Calculated properties

- tetragonal ZnHf2 (I4/mmm): DFT (LDA) N(E) within ~0.4 eV of E_F 0.764 states/eV per atom
- orthorhombic GaCo2BaAs (Cmme), periodic 2/2 multilayer: DFT-PBEsol (remark: doubtful: the average over energy may be far from the value at the Fermi level itself, and can even change the other way) N(E) within ~0.4 eV of E_F 0.733 states/eV per atom
- CoPt3 (Pm-3m): LDA (VWN) N(E) within ~0.4 eV of E_F 1.370 states/eV per atom, spin polarisation near the Fermi level -41.37 %, maximum site-projected spin moment 1.866 μB [experiment: ordered moment 1.64 μB (Cu3Au type, for Co, atomically ordered)]
- orthorhombic Pd3Cu3Co2 (Pmmm), periodic 1/1 multilayer: hybrid DFT (HSE06) (remark: doubtful: it relaxed to a cell whose proportions differ from the given one's by over 8%) N(E) within ~0.4 eV of E_F 0.238 states/eV per atom, spin polarisation near the Fermi level -18.50 %, maximum site-projected spin moment 2.622 μB
- orthorhombic CrInFBrCl (Pmm2), periodic 2/2 multilayer: DFT (r2SCAN) N(E) within ~0.4 eV of E_F 0.150 states/eV per atom, spin polarisation near the Fermi level 99.85 %, maximum site-projected spin moment 3.778 μB
- A15 PtMo3 (Pm-3n): WC N(E) within ~0.4 eV of E_F 0.982 states/eV per atom
- orthorhombic GaZr3N (Cmcm): WC N(E) within ~0.4 eV of E_F 0.612 states/eV per atom
- rhombohedral Mo3NbTa2 (R-3m): r2SCAN+SOC N(E) within ~0.4 eV of E_F 0.718 states/eV per atom